According to r²SCAN ΔSCF on r²SCAN+rVV10 geometries, a surface Co atom (bonded to 9 Co, and to Mo of the adsorbate; level with the adsorbate-free surface's top heavy atom; one of 2 alike) beside the adsorbed product of the step MoCl3* → MoCl2* + Cl* (earlier: MoCl5 dissociates at its bond to Cl, then the fragment gives Cl to the face) on Co(0001) (clean surface) (adsorbate coverage of 1.19 per nm²) (remark: its lab check passed, but had no case like this; its calibration, in a metal, may not carry over; the product may have lower forms; about the mean of a spin-split line) has a binding energy of the Co 2p3/2 photoemission line (zero at the Fermi level, calibrated using one measured line) of 778.68 eV.
At the HSE06 ΔSCF on r²SCAN+rVV10 geometries level, a Co atom (bonded to 5 C and Co; one of 2 alike) of intact adsorbed dicobalt hexacarbonyl tert-butylacetylene on hydroxylated monoclinic HfO2(-111) surface (2.3 terminal OH/nm², 2.3 bridging OH/nm²) (adsorbate coverage of 0.76 per nm²) (remark: its lab check passed, but had no case like this; its calibration, in a metal, may not carry over; less sure, as electrons probably drifted into a level that the hole pulls down; less sure for a transition metal in a compound) shows a BE(Co 2p3/2) relative to E_vac of the surface prior to adsorption (single-line experimental calibration) of 786.40 eV.